Calculations on In3 P1 S3 (space group Pmn2_1) with r²SCAN+rVV10 yield an incompressibility of 33 GPa.

Calculations on Mn1 Pt5 (space group C2/m) with r²SCAN yield an incompressibility of 237 GPa.

Calculations on Hf1 O16 Sn12 Sr3 (space group P1) with r²SCAN yield an incompressibility of 32 GPa.

With r²SCAN, we obtain for Ba1 S4 Tm2 (space group Pnma) an incompressibility of 68 GPa.

Calculations on Fe2 La2 N1 P2 (space group C2/m) with r²SCAN yield an incompressibility of 100 GPa.

With r²SCAN, we obtain for Fe4CoGa (space group P4/mmm) an incompressibility of 169 GPa.

Calculations on barium thiocyanate (space group C2/c) with r²SCAN yield an incompressibility of 19 GPa.

With r²SCAN, we obtain for Co6Ga5Ge (space group Cmmm) an incompressibility of 187 GPa.

Calculations on Ca3Ta4O12F2 (space group R-3m) with r²SCAN yield an incompressibility of 144 GPa.

Calculations on MnFeB (space group C2/m) with r²SCAN yield an incompressibility of 181 GPa.

Calculations on Ba16 I48 Mn7 Sn1 (space group P-1) with r²SCAN+U+rVV10 yield an incompressibility of 21 GPa.

With r²SCAN, we obtain for Ti6InBi (space group Pm-3) an incompressibility of 108 GPa.

Calculations on Cd1 S1 Te4 Zn4 (space group Imm2) with r²SCAN+rVV10 yield an incompressibility of 54 GPa.

Calculations on P3 Pd3 Sr2 (space group Immm) with r²SCAN yield an incompressibility of 100 GPa.

Calculations on orthorhombic tungsten semicarbide with GGA-PBEsol yield an incompressibility of 358 GPa.

With r²SCAN, we obtain for Ge1 Pt1 Sb1 (space group Pbca) an incompressibility of 124 GPa.

With r²SCAN+rVV10, we obtain for Ga1 Se2 Te3 Y6 (space group C2/m) an incompressibility of 69 GPa.

With r²SCAN+U, we obtain for Cr1 O8 V1 W2 (space group C2/m) an incompressibility of 243 GPa.

With r²SCAN, we obtain for B1 Fe3 Ga1 (space group C2/m) an incompressibility of 164 GPa.

With r²SCAN, we obtain for Pb4 Pt1 (space group Ccce) an incompressibility of 49 GPa.

With r²SCAN, we obtain for Mg17Al11Pb (space group Cm) an incompressibility of 52 GPa.

With r²SCAN+rVV10, we obtain for Ca1 Se2 Tl2 (space group R-3m) an incompressibility of 28 GPa.

With GGA-PBEsol, we obtain for Mo2 Ti2 V1 (space group R-3m) an incompressibility of 183 GPa.

With r²SCAN, we obtain for C2 Ho2 Se1 (space group C2/c) an incompressibility of 89 GPa.

With r²SCAN, we obtain for Al1 F6 Sc1 (space group Fm-3m) an incompressibility of 115 GPa.

With r²SCAN+rVV10, we obtain for Y12Sn5S28 (space group P1) an incompressibility of 66 GPa.

Calculations on defect chalcopyrite cadmium indium telluride (space group I-4) with r²SCAN+rVV10 yield an incompressibility of 29 GPa.

Calculations on Au5 In1 Si1 (space group P4/mmm) with r²SCAN yield an incompressibility of 129 GPa.

Calculations on calcium pyrotantalate (space group Fd-3m) with r²SCAN yield an incompressibility of 164 GPa.

With r²SCAN+rVV10, we obtain for Ca4S3 (space group R-3m) an incompressibility of 48 GPa.

Calculations on Ag2 Se3 Sn1 (space group Cc) with r²SCAN+rVV10 yield an incompressibility of 35 GPa.

Calculations on Au1 Zr1 (space group P4/mmm) with r²SCAN+rVV10 yield an incompressibility of 126 GPa.